tetragonal RuCo<sub>2</sub>Cu [I-4m2] by MACE-MPA-0 (machine-learned potential) -> softest optical mode frequency at q = 0 (negative if unstable) 163.5 1/cm
orthorhombic YTaN<sub>2</sub>O [Pnma] by SevenNet-l3i5 (machine-learned potential) -> softest optical mode frequency at q = 0 (negative if unstable) -102.6 1/cm
Sc2NiIn2Sn4 [Cmmm] by DFT (PBEsol) -> softest optical mode frequency at q = 0 (negative if unstable) 49.34 1/cm
tetragonal TiAlN [I-4m2] by DFT (PBEsol) -> softest optical mode frequency at q = 0 (negative if unstable) 144.6 1/cm
tetragonal Rb<sub>4</sub>GaI<sub>5</sub> [I4] by DFT (PBEsol) -> softest optical mode frequency at q = 0 (negative if unstable) 29.06 1/cm
trigonal PtSbSe [P3m1] by DFT (PBEsol) -> softest optical mode frequency at q = 0 (negative if unstable) 102.6 1/cm
hexagonal Ta<sub>4</sub>CN<sub>3</sub> [P-6m2] by DFT (PBEsol) -> softest optical mode frequency at q = 0 (negative if unstable) 99.09 1/cm
monoclinic Au<sub>3</sub>Ag<sub>4</sub>Sn<sub>2</sub> [C2/m] by DFT (PBEsol) -> softest optical mode frequency at q = 0 (negative if unstable) 45.55 1/cm
Ta2WCu [P4/mmm] by PET-OMat-S (machine-learned potential) -> softest optical mode frequency at q = 0 (negative if unstable) 101.0 1/cm
tetragonal HfTaN [P4/nmm] by DFT (PBEsol) -> softest optical mode frequency at q = 0 (negative if unstable) 105.3 1/cm
TiNi5 [Cmmm] by SevenNet-l3i5 (machine-learned potential) -> softest optical mode frequency at q = 0 (negative if unstable) 157.2 1/cm
Cr5Mn [C2/m] by MEAM (force field) -> softest optical mode frequency at q = 0 (negative if unstable) 125.7 1/cm
monoclinic Zr<sub>4</sub>NiS<sub>8</sub> [C2/m] by PET-OMat-S (machine-learned potential) -> softest optical mode frequency at q = 0 (negative if unstable) -54.11 1/cm
tetragonal LaPd<sub>5</sub>Al<sub>2</sub> [I4/mmm] by PET-MAD-S 1.6 (machine-learned potential) -> softest optical mode frequency at q = 0 (negative if unstable) 71.65 1/cm
orthorhombic Y<sub>2</sub>Se<sub>2</sub>Te [Immm] by PET-OMat-S (machine-learned potential) -> softest optical mode frequency at q = 0 (negative if unstable) 37.73 1/cm
orthorhombic Cu<sub>2</sub>InSn [Pmmn] by SevenNet-0 (machine-learned potential) -> softest optical mode frequency at q = 0 (negative if unstable) 22.62 1/cm
tetragonal Ag<sub>2</sub>In<sub>3</sub> [P4/mbm] by PET-OMat-S (machine-learned potential) -> softest optical mode frequency at q = 0 (negative if unstable) 20.32 1/cm
orthorhombic Zr<sub>2</sub>MoGe<sub>6</sub> [C222] by PET-OMAD-S (machine-learned potential) -> softest optical mode frequency at q = 0 (negative if unstable) 94.21 1/cm
monoclinic InSbSTe<sub>2</sub> [Pm] by rVV10 -> softest optical mode frequency at q = 0 (negative if unstable) 34.41 1/cm
orthorhombic In<sub>5</sub>P<sub>4</sub>Sb [Imm2] by MACE-MPA-0 (machine-learned potential) -> softest optical mode frequency at q = 0 (negative if unstable) 42.68 1/cm
rhombohedral Cr<sub>2</sub>ZnC [R-3m] by MACE-MPA-0 (machine-learned potential) -> softest optical mode frequency at q = 0 (negative if unstable) 111.5 1/cm
Ta2V2CN3 [P3m1] by DFT (PBEsol) -> softest optical mode frequency at q = 0 (negative if unstable) 39.44 1/cm
tetragonal Ta<sub>4</sub>GeSi [P4/mcc] by DFT (PBEsol) -> softest optical mode frequency at q = 0 (negative if unstable) 99.56 1/cm
rhombohedral TaS<sub>2</sub>H [R3m] by DFT (LDA) -> softest optical mode frequency at q = 0 (negative if unstable) 265.3 1/cm
orthorhombic FeCo<sub>6</sub>Ni<sub>2</sub> [Immm] by SevenNet-l3i5 (machine-learned potential) -> softest optical mode frequency at q = 0 (negative if unstable) 73.66 1/cm
rhombohedral BaPdGe<sub>2</sub> [R-3m] by MACE-MPA-0 (machine-learned potential) -> softest optical mode frequency at q = 0 (negative if unstable) 82.90 1/cm
hexagonal SrTiSn<sub>3</sub> [P6<sub>3</sub>/mmc] by DFT (PBEsol) -> softest optical mode frequency at q = 0 (negative if unstable) 56.24 1/cm
tetragonal Ag<sub>3</sub>Cu<sub>2</sub> [P4mm] by EAM (force field) -> softest optical mode frequency at q = 0 (negative if unstable) 40.21 1/cm
YSc4N5 [I4/m] by PET-MAD-S 1.6+D3(BJ) (machine-learned potential) -> softest optical mode frequency at q = 0 (negative if unstable) 211.7 1/cm
KGeF2Cl [P21/m] by DFT (PBEsol) -> softest optical mode frequency at q = 0 (negative if unstable) 37.53 1/cm
tetragonal Fe<sub>2</sub>PdNi [I4/mmm] by MACE-MPA-0 (machine-learned potential) -> softest optical mode frequency at q = 0 (negative if unstable) 143.8 1/cm
Mg6Ga2N [Fm-3m] by DFT (PBEsol) -> softest optical mode frequency at q = 0 (negative if unstable) 79.39 1/cm